Calculated properties

formula & space group & method & result \\
\hline
cotunnite-type strontium hydride & Pnma, orthorhombic & r²SCAN & field gradient Vzz (Sr) 2.81 ×10²¹ V/m²; field gradient's asymmetry (Sr) 0.93; quadrupole coupling size (Sr) 20.8 MHz; highest NQR line (Sr) 3.21 MHz \\
KTlSnF6 & P-31c, trigonal & r²SCAN & field gradient Vzz (K) 1.76 ×10²¹ V/m²; field gradient's asymmetry (K) 0.00; quadrupole coupling size (K) 2.56 MHz; highest NQR line (K) 1.28 MHz; field gradient Vzz (Tl) 6.00 ×10²¹ V/m²; field gradient's asymmetry (Tl) 0.00 \\
Sc2O2Se & P-3m1, trigonal & r²SCAN & field gradient Vzz (Sc) -0.028 ×10²¹ V/m²; field gradient's asymmetry (Sc) 0.00; quadrupole coupling size (Sc) 0.150 MHz; highest NQR line (Sc) 0.032 MHz; field gradient Vzz (O) -2.11 ×10²¹ V/m²; field gradient's asymmetry (O) 0.00 \\
RbKMoS4 & P21/m, monoclinic & r2SCAN+rVV10 & field gradient Vzz (Rb) 1.07 ×10²¹ V/m²; field gradient's asymmetry (Rb) 0.66; quadrupole coupling size (Rb) 3.45 MHz; highest NQR line (Rb) 1.85 MHz; field gradient Vzz (K) -1.28 ×10²¹ V/m²; field gradient's asymmetry (K) 0.98 \\
YMn3Ge2 & C2/m, monoclinic & r²SCAN & field gradient Vzz (Y) -1.73 ×10²¹ V/m²; field gradient's asymmetry (Y) 0.87 \\
Mg3Pd4Sn2 & P-3m1 & r²SCAN & field gradient Vzz (Sn) 2.50 ×10²¹ V/m²; field gradient's asymmetry (Sn) 0.00 \\
Ti6Fe5Cu & Immm, orthorhombic & r²SCAN & field gradient Vzz (Cu) 0.12 ×10²¹ V/m²; field gradient's asymmetry (Cu) 0.32; quadrupole coupling size (Cu) 0.642 MHz; highest NQR line (Cu) 0.326 MHz \\
HfTiFe2Rh2Al2 & P-4m2, tetragonal & r²SCAN & field gradient Vzz (Hf) 0.141 ×10²¹ V/m²; field gradient's asymmetry (Hf) 0.00; quadrupole coupling size (Hf) 11.5 MHz; highest NQR line (Hf) 2.46 MHz; field gradient Vzz (Ti) 0.007 ×10²¹ V/m²; field gradient's asymmetry (Ti) 0.00 \\
Y4ZnAl12 & Im-3m, cubic & r²SCAN & field gradient Vzz (Y) 5.15 ×10²¹ V/m²; field gradient's asymmetry (Y) 0.00; field gradient Vzz (Zn) 0.00 ×10²¹ V/m² \\
Cu4Zn5 & I4/mmm, tetragonal & r²SCAN & field gradient Vzz (Cu) 0.85 ×10²¹ V/m²; field gradient's asymmetry (Cu) 0.85; quadrupole coupling size (Cu) 4.53 MHz; highest NQR line (Cu) 2.53 MHz \\
Cs2CaMgP2 & P-4m2, tetragonal & r2SCAN+rVV10 & field gradient Vzz (Cs) 1.57 ×10²¹ V/m²; field gradient's asymmetry (Cs) 0.66; quadrupole coupling size (Cs) 0.130 MHz; highest NQR line (Cs) 0.027 MHz; field gradient Vzz (Ca) 1.96 ×10²¹ V/m²; field gradient's asymmetry (Ca) 0.00 \\
KNaNbCl6 & P-31c, trigonal & r2SCAN+rVV10 & field gradient Vzz (K) -0.37 ×10²¹ V/m²; field gradient's asymmetry (K) 0.69; quadrupole coupling size (K) 0.540 MHz; highest NQR line (K) 0.291 MHz; field gradient Vzz (Na) 0.27 ×10²¹ V/m²; field gradient's asymmetry (Na) 0.23 \\
KNp(AsO4)2 & C2/m, monoclinic & r2SCAN+U & field gradient Vzz (K) -2.00 ×10²¹ V/m²; field gradient's asymmetry (K) 0.07; quadrupole coupling size (K) 2.91 MHz; highest NQR line (K) 1.46 MHz; field gradient Vzz (As) -13.2 ×10²¹ V/m²; field gradient's asymmetry (As) 0.62 \\
MnPd5In4 & P4/mmm, tetragonal & r²SCAN & field gradient Vzz (Mn) 1.81 ×10²¹ V/m²; field gradient's asymmetry (Mn) 0.00; quadrupole coupling size (Mn) 14.4 MHz; highest NQR line (Mn) 4.33 MHz \\
Zr10RhSb5 & I422, tetragonal & r²SCAN & field gradient Vzz (Rh) 7.12 ×10²¹ V/m²; field gradient's asymmetry (Rh) 0.00 \\
Ti5WMn6 & Cmmm, orthorhombic & r²SCAN & field gradient Vzz (W) -1.08 ×10²¹ V/m²; field gradient's asymmetry (W) 0.42 \\